First-principles data

Cu2InBSe4 (I-42m), elements: metals
functional: r2SCAN+rVV10
lowest antisite pair formation energy: 0.90 eV

tetragonal TiIr (101) surface
functional: DFT-r2SCAN
remark: on (101), O next to Ti, H to Ir and Ti
r2SCAN activation energy for dissociation of adsorbed H2O: 0.26 eV
dissociative chemisorption energy of H2O with fragments on neighbouring sites at the r²SCAN level: -1.98 eV
r2SCAN transition-state energy for H2O dissociation: -0.757 eV

VCr2C2 (Cmcm)
functional: DFT-r2SCAN
enthalpy of formation: -0.17 eV per atom

Rb2Sn3Br8 (#12)
functional: r2SCAN+rVV10
total magnetic moment per atom: 0.00 Bohr magnetons per atom

Zn4Ta2O9 (#165), Mo_Ta
functional: the study of a defect in DD-RSH-CAM (with r2SCAN's lattice and size correction)
depth of the defect donor level below the conduction band edge (DD-RSH-CAM functional): 2.53 eV
defect acceptor ionization energy E_A − E_V from DD-RSH-CAM: 4.18 eV
depth of the deepest CTL from the closest band edge (DD-RSH-CAM functional): 2.53 eV

MgFe2O6 (P-31m)
functional: DFT-HSE06
calculated direct gap E_g^dir: 2.06 eV

Li4Ni3Ti5O16 (Cm)
functional: r2SCAN+U+rVV10
mean atomic volume: 9.8 Å3/atom

Zr2FeCo3 (R-3m)
functional: DFT-r2SCAN
modulus of rigidity: 61 GPa
elastic modulus: 161 GPa